r2SCAN+D3(BJ) run on SbVS4 [P2/m], sheet, 2 layers finished: work function Φ = 5.76 eV
GGA-PBEsol run on BaLa2O4 [Fd-3m], Nd substituting for La, 1 in 8 finished: total spin moment per cell = 3 μB, maximum atom-resolved spin moment = 2.872 μB
HSE run on Ti5VGa6 [Immm], (001) surface plane, film thickness 17.5 Å (remark: doubtful: it includes the strain energy of another functional's geometry) finished: specific surface energy = 1.60 J m⁻²
WC run on Ir [P63/mmc] finished: density of states within about 0.2 eV of the Fermi energy = 1.020 states/eV per atom, mean Fermi speed = 5.628 10⁵ m/s